First-principles data

[DFT (LDA)] MgCuSn (space group F4̄3m, cubic), lithium incorporated on the magnesium sublattice, 1 of 8 replaced: DOS within ~0.4 eV of EF = 0.343 states/eV per atom
[vdW-DF] zinc-blende SiC, (110)-oriented surface, film thickness: 18.6 Å, termination: H: ionization energy = 5.36 eV
[DFT-r2SCAN] NbSiC2, (11-20) film, about 8 Å thick, with Ta for the outermost Nb: calculated band gap = 0.00 eV
[DFT-r2SCAN] Ba₃BPO₃ (space group P6₃/mmc, hexagonal), germanium incorporated on the phosphorus sublattice, 1 of 6 replaced: lattice parameter along the a axis = 5.536 Å, c = 13.57 Å, mean distance between the dopant and its 8 nearest neighbours = 3.493 Å, per-atom volume change ΔV/V0 = 0.469 %